Simulation summary

compound, symmetry, theory, remark, result, observed
ordered Sn₀.₂₅Ge₀.₂₅Si₀.₅O₂, C2, SevenNet-l3i5 (machine-learned potential), -, GH 22.26 GPa; polycrystalline Young's modulus (Hill) 43.73 GPa; highest zone-center phonon frequency of the computed cell 1045 cm^-1; ΔE_mix vs. C2221 SnSiO₄ and C2221 GeSiO₄ 1.727 meV/atom, -
Cd4 O1 S3, Pm3̄m, LDA, -, GH 40.75 GPa; polycrystalline Young's modulus (Hill) 108.0 GPa; highest zone-center phonon frequency of the computed cell 308.1 cm^-1; νH 0.325; longitudinal wave speed cL in a polycrystal 4.859 km/s; vt (polycrystal) 2.474 km/s, -
Re1 W6, C2/m, MACE-MPA-0 (machine-learned potential), -, GH 147.8 GPa; polycrystalline Young's modulus (Hill) 390.4 GPa; νH 0.320, -
CsVF4, P-62m, PET-OMat-S (machine-learned potential), -, GH 15.13 GPa; polycrystalline Young's modulus (Hill) 38.34 GPa; elastic modulus C11 39.74 GPa; elastic modulus C12 14.34 GPa; elastic modulus C13 10.64 GPa; elastic modulus C33 118.7 GPa, -
ordered Ga₀.₈Al₀.₂P₀.₈As₀.₂, Cm, GFN1-xTB (tight binding), -, GH 36.77 GPa; polycrystalline Young's modulus (Hill) 93.25 GPa; νH 0.268; estimated Vickers hardness (empirical correlation) 5.552 GPa; longitudinal wave speed cL in a polycrystal 5.572 km/s; vt (polycrystal) 3.137 km/s, -
ordered In₀.₅Ga₀.₅ScO₃, Cm, MACE-MPA-0 (machine-learned potential), -, GH 46.46 GPa; polycrystalline Young's modulus (Hill) 123.5 GPa; highest zone-center phonon frequency of the computed cell 672.6 cm^-1; νH 0.329; longitudinal wave speed cL in a polycrystal 6.229 km/s; vt (polycrystal) 3.143 km/s, -
Al7 As3 P4, R3m, SevenNet-l3i5 (machine-learned potential), -, GH 36.55 GPa; polycrystalline Young's modulus (Hill) 94.96 GPa; elastic modulus C11 139.5 GPa; elastic modulus C12 57.09 GPa; elastic modulus C13 43.98 GPa; elastic modulus C33 140.4 GPa, -
ordered GeS₀.₂Se₀.₄Te₀.₄, Cm, PET-OMat-S (machine-learned potential), -, GH 18.46 GPa; polycrystalline Young's modulus (Hill) 46.26 GPa; νH 0.253; longitudinal wave speed cL in a polycrystal 3.241 km/s; vt (polycrystal) 1.865 km/s; θD from elastic constants 210.1 K, -
In6Al5GaP10As2, P1, PET-OMAD-S (machine-learned potential), -, GH 33.72 GPa; polycrystalline Young's modulus (Hill) 87.24 GPa; highest zone-center phonon frequency of the computed cell 425.3 cm^-1; ΔE_mix vs. Cm In₃Ga₃P₅As and Cm In₃Al₃P₅As 0.809 meV/atom; νH 0.294; estimated Vickers hardness (empirical correlation) 5.091 GPa, -
CsKNaScF6, Pmmm, PET-MAD-S 1.6 (machine-learned potential), -, GH 25.37 GPa; polycrystalline Young's modulus (Hill) 63.23 GPa; highest zone-center phonon frequency of the computed cell 521.9 cm^-1; νH 0.246; longitudinal wave speed cL in a polycrystal 4.556 km/s; vt (polycrystal) 2.645 km/s, -
ordered InTe₀.₅Se₀.₂₅S₀.₂₅, Pm, MACE-MPA-0+D3(BJ) (machine-learned potential), -, GH 10.83 GPa; polycrystalline Young's modulus (Hill) 27.83 GPa; highest zone-center phonon frequency of the computed cell 251.0 cm^-1; ΔE_mix vs. Pm In₄Se₃S and Pm In₄Te₃S 0.234 meV/atom; νH 0.285, -
ordered Cd₀.₅Zn₀.₅S₀.₇₅Te₀.₂₅, P3m1, PBEsol, doubtful, GH 17.36 GPa; polycrystalline Young's modulus (Hill) 47.38 GPa; elastic modulus C11 76.26 GPa; elastic modulus C12 50.19 GPa; elastic modulus C13 39.97 GPa; elastic modulus C33 115.2 GPa, -
ordered TiTa₀.₅Nb₀.₅O₄, Pm, SevenNet-l3i5 (machine-learned potential), -, GH 78.29 GPa; polycrystalline Young's modulus (Hill) 205.0 GPa; highest zone-center phonon frequency of the computed cell 632.7 cm^-1, -
Ni1 Ru3 Si8, Pm3̄m, PET-OMat-S (machine-learned potential), -, GH 50.45 GPa; polycrystalline Young's modulus (Hill) 137.0 GPa; highest zone-center phonon frequency of the computed cell 364.2 cm^-1; νH 0.358; longitudinal wave speed cL in a polycrystal 6.450 km/s; vt (polycrystal) 3.035 km/s, -
Sn4SiGe3O16, Immm, MACE-MPA-0 (machine-learned potential), -, GH 108.6 GPa; polycrystalline Young's modulus (Hill) 275.0 GPa; highest zone-center phonon frequency of the computed cell 757.0 cm^-1; ΔE_mix vs. Cmmm SnGeO₄ and Cmmm SnSiO₄ 1.669 meV/atom, -
ordered CdSi₀.₅Ge₀.₅As₂, I4̄, PBEsol, -, GH 30.55 GPa; polycrystalline Young's modulus (Hill) 79.04 GPa; highest zone-center phonon frequency of the computed cell 371.0 cm^-1; ΔE_mix vs. I4̄2d CdSiAs₂ and I4̄2d CdGeAs₂ 0.126 meV/atom; νH 0.293; longitudinal wave speed cL in a polycrystal 4.424 km/s, -
Si4 Ti1 V1, F222, PET-OMAD-S (machine-learned potential), -, GH 115.4 GPa; polycrystalline Young's modulus (Hill) 276.5 GPa, -
GaAlNP, P3m1, PBEsol, doubtful, GH 50.08 GPa; polycrystalline Young's modulus (Hill) 131.7 GPa; elastic modulus C11 178.5 GPa; elastic modulus C12 99.37 GPa; elastic modulus C13 72.21 GPa; elastic modulus C33 222.5 GPa, -
Ba2 O9 Sn3 Sr1, P3̄m1, rigid-ion Morse (force field), -, GH 91.87 GPa; polycrystalline Young's modulus (Hill) 229.9 GPa; highest zone-center phonon frequency of the computed cell 808.4 cm^-1; ΔE_mix vs. Pm3̄m BaSnO₃ and Pm3̄m SrSnO₃ 1.451 meV/atom; νH 0.252; longitudinal wave speed cL in a polycrystal 6.336 km/s, -
ordered Al₀.₂₅In₀.₇₅P₀.₅Sb₀.₅, Fmm2, PET-MAD-S 1.6 (machine-learned potential), -, GH 26.55 GPa; polycrystalline Young's modulus (Hill) 68.64 GPa; highest zone-center phonon frequency of the computed cell 374.2 cm^-1; ΔE_mix vs. P4̄m2 In₂PSb and P4̄m2 Al₂PSb 3.729 meV/atom; νH 0.292; estimated Vickers hardness (empirical correlation) 4.010 GPa, -
PtNiGeSi, Pmn21, SevenNet-0 (machine-learned potential), -, GH 26.84 GPa; polycrystalline Young's modulus (Hill) 75.71 GPa, -
HgZn7S8, Pm, SevenNet-l3i5 (machine-learned potential), -, GH 26.14 GPa; polycrystalline Young's modulus (Hill) 69.13 GPa, -
Ni1 Si2 Zr1, Pmn2₁, SevenNet-0 (machine-learned potential), -, GH 44.74 GPa; polycrystalline Young's modulus (Hill) 121.9 GPa, -
ordered Sn₀.₅Si₀.₅Ge₂N₄, Pm, PET-OMAD-S (machine-learned potential), -, GH 70.08 GPa; polycrystalline Young's modulus (Hill) 179.3 GPa; highest zone-center phonon frequency of the computed cell 922.5 cm^-1; ΔE_mix vs. P21/m SnGe₂N₄ and P21/m SiGe₂N₄ 42.08 meV/atom; νH 0.280; estimated Vickers hardness (empirical correlation) 10.58 GPa, -
As1 Ga1 In1 N1, P3m1, PET-OMat-S (machine-learned potential), -, GH 14.66 GPa; polycrystalline Young's modulus (Hill) 40.97 GPa; elastic modulus C11 67.94 GPa; elastic modulus C12 57.65 GPa; elastic modulus C13 58.28 GPa; elastic modulus C33 151.5 GPa, -
Ga3 Na2, I4/mmm, PET-MAD-S 1.6 (machine-learned potential), -, GH 11.96 GPa; polycrystalline Young's modulus (Hill) 31.96 GPa; elastic modulus C11 82.15 GPa; elastic modulus C12 17.53 GPa; elastic modulus C13 11.35 GPa; elastic modulus C33 54.48 GPa, -
zirconium germanate, Cmmm, MACE-MPA-0 (machine-learned potential), -, GH 96.34 GPa; polycrystalline Young's modulus (Hill) 248.4 GPa, -
Co3 Pd1, Pmmm, MEAM (force field), -, GH 111.0 GPa; polycrystalline Young's modulus (Hill) 290.1 GPa, -
gallium phosphide, -, PBEsol, -, GH 53.17 GPa; polycrystalline Young's modulus (Hill) 131.9 GPa; elastic modulus C44 67.60 GPa; vt (polycrystal) 3.573 km/s; θD from elastic constants 434.1 K, "shear modulus = 56.5 GPa, Young's modulus = 142 GPa, C44 = 71.6 GPa (293 K), transverse speed of sound = 3.75 km/s, Debye temperature = 445 K (cubic, 300 K)"
ordered Si₀.₈₇₅Ge₀.₁₂₅, P4̄3m, r2SCAN, -, GH 67.33 GPa; polycrystalline Young's modulus (Hill) 163.0 GPa; ΔH_mix from the Fd3̄m end members Ge and Si 4.105 meV/atom; νH 0.211; estimated Vickers hardness (empirical correlation) 10.17 GPa; longitudinal wave speed cL in a polycrystal 8.197 km/s, -
Cd3 Pb3 S2 Se1 Te3, Cm, SevenNet-0 (machine-learned potential), -, GH 14.54 GPa; polycrystalline Young's modulus (Hill) 39.32 GPa; highest zone-center phonon frequency of the computed cell 172.4 cm^-1; ΔE_mix vs. R3m PbCdSeTe and R3m PbCdSTe 0.452 meV/atom; νH 0.352; longitudinal wave speed cL in a polycrystal 2.947 km/s, -
Bi4TeSe5, R3m, PBE+D3(BJ), -, GH 24.29 GPa; polycrystalline Young's modulus (Hill) 60.69 GPa; νH 0.250, -